First-principles data

r2SCAN meta-GGA gives Ti5Ga3 (space group P6_3/mcm, hexagonal) an enthalpy of formation of -0.48 eV atom⁻¹. r2SCAN meta-GGA predicts that YMg4Pd5 (space group P4/mmm, tetragonal) has an enthalpy of formation of -0.73 eV atom⁻¹. r2SCAN meta-GGA predicts that VRh2Ir (space group Amm2) has an enthalpy of formation of -0.47 eV atom⁻¹. r2SCAN meta-GGA gives ordered GaSb0.5P0.5 (space group I-42d, tetragonal) an enthalpy of formation of -0.34 eV atom⁻¹. r2SCAN meta-GGA gives MgPt2O6 (space group P-31m, trigonal) an enthalpy of formation of -1.01 eV atom⁻¹. r²SCAN+rVV10 predicts that ordered FrI0.75Cl0.25 (space group Cmmm, orthorhombic) has an enthalpy of formation of -1.80 eV atom⁻¹. r2SCAN meta-GGA gives ZrPdSi3 (space group P2/m, monoclinic) an enthalpy of formation of -0.53 eV atom⁻¹. r2SCAN meta-GGA predicts that Mg2Ir3Zn3 (space group Amm2, orthorhombic) has an enthalpy of formation of -0.31 eV atom⁻¹. r2SCAN meta-GGA predicts that TiAl5 (space group P6_322, hexagonal) has an enthalpy of formation of -0.20 eV atom⁻¹. r2SCAN meta-GGA predicts that BaPd3Ag2 (space group P6/mmm, hexagonal) has an enthalpy of formation of -0.37 eV atom⁻¹. r²SCAN+rVV10 predicts that Cs2BaNp2S7 (space group I4/mmm, tetragonal) has an enthalpy of formation of -1.71 eV atom⁻¹. r2SCAN meta-GGA predicts that Ca2Y3S6 (space group C2/m, monoclinic) has an enthalpy of formation of -2.41 eV atom⁻¹. r²SCAN+U predicts that YMo16O44 (space group P1) has an enthalpy of formation of -2.04 eV atom⁻¹. r²SCAN+rVV10 gives Rb4UNp3S8 (space group R-3m, rhombohedral) an enthalpy of formation of -1.89 eV atom⁻¹. r2SCAN meta-GGA gives Y4NiRh3 (space group Pmmm) an enthalpy of formation of -0.73 eV atom⁻¹. r²SCAN+U+rVV10 predicts that AgCu2Br6 (space group C2/c) has an enthalpy of formation of -0.31 eV atom⁻¹. r²SCAN+U gives KSrPuBr6 (space group P-31c) an enthalpy of formation of -2.13 eV atom⁻¹. r2SCAN meta-GGA gives RhAgZn4 (space group C2/m, monoclinic) an enthalpy of formation of -0.19 eV atom⁻¹. r2SCAN meta-GGA predicts that La5YAg4 (space group P4/mmm, tetragonal) has an enthalpy of formation of -0.20 eV atom⁻¹. r2SCAN meta-GGA predicts that Ta3Mo2Ir (space group P4/mmm, tetragonal) has an enthalpy of formation of -0.36 eV atom⁻¹. r2SCAN meta-GGA predicts that Sc7SiS5 (space group Cmcm, orthorhombic) has an enthalpy of formation of -1.78 eV atom⁻¹. r2SCAN meta-GGA predicts that Pd14Te (space group P-1, triclinic) has an enthalpy of formation of -0.07 eV atom⁻¹. r²SCAN+rVV10 predicts that MgIn2Bi2 (space group Cm, monoclinic) has an enthalpy of formation of -0.04 eV atom⁻¹. r²SCAN+U+rVV10 predicts that RbTiVBr6 (space group C2/c, monoclinic) has an enthalpy of formation of -1.47 eV atom⁻¹.